{"formula": "tetragonal BaAuNiAs2", "sg": "I-4m2", "xc": "PBEsol", "calculated bandgap energy [eV]": 0.00}
{"formula": "trigonal Hf2Co", "sg": "P-3m1", "xc": "HSE06", "remark": "doubtful", "calculated bandgap energy [eV]": 0.00, "experiment": "Hf2Co (E9_3, Fd-3m): band gap 0 eV (a metal, no gap)"}
{"formula": "tetragonal Zn4Bi2IBr", "sg": "I-4", "xc": "HLE17", "calculated bandgap energy [eV]": 0.43}
{"formula": "trigonal La3LuO6", "sg": "P3m1", "case": "+3.6% axial strain in the [0001] direction", "xc": "HSE06", "calculated bandgap energy [eV]": 5.32}
{"formula": "triclinic CdHgC4N4Se3S", "sg": "P1", "xc": "r2SCANh", "calculated bandgap energy [eV]": 3.30}
{"formula": "cubic ScAgCd2", "sg": "Fm-3m", "case": "ε_biax = +1.6% in the (111) plane", "xc": "HSEsol", "calculated bandgap energy [eV]": 0.00}
{"formula": "trigonal ordered Zr0.5Ti0.5C", "sg": "P-3m1", "case": "at the lattice parameters of ZrTiN2", "xc": "PBEsol", "calculated bandgap energy [eV]": 0.00}
{"formula": "trigonal MgCd2Zn5S8", "sg": "P3m1", "xc": "HSE06", "calculated bandgap energy [eV]": 2.81}
{"formula": "tetragonal BeZnTe2", "sg": "I-42d", "xc": "HSE06", "calculated bandgap energy [eV]": 2.81}
{"formula": "LaRhNi", "sg": "Imma", "xc": "BLYP", "calculated bandgap energy [eV]": 0.00}
{"formula": "trigonal B3As2Sb", "sg": "P3m1", "xc": "PBEsol", "calculated bandgap energy [eV]": 0.60}
{"formula": "orthorhombic ordered Si0.5Ge0.5", "sg": "Imm2", "case": "ε_biax = -1.6% in the (001) plane", "xc": "HSE06", "calculated bandgap energy [eV]": 0.49, "experiment": "Si0.5Ge0.5 (alloy, amorphous): optical gap 1.43 eV (film, hydrogenated a-Si,Ge:H, about 50 at.% Ge, magnetron sputtered, Tauc plot)"}
{"formula": "hexagonal NbMoSi", "sg": "P-62m", "xc": "HISS", "calculated bandgap energy [eV]": 0.00}
{"formula": "monoclinic Zr4Bi3AsSe4", "sg": "Cm", "xc": "PBEsol", "calculated bandgap energy [eV]": 0.00}
{"formula": "triclinic I8BrCl3", "sg": "P1", "case": "-2.25% (100) biaxial strain, out-of-plane dimension fixed", "xc": "HSE06+D3(BJ)", "calculated bandgap energy [eV]": 2.32}
{"formula": "rhombohedral Tl2O6BrCl", "sg": "R3m", "xc": "HSE06", "calculated bandgap energy [eV]": 5.43}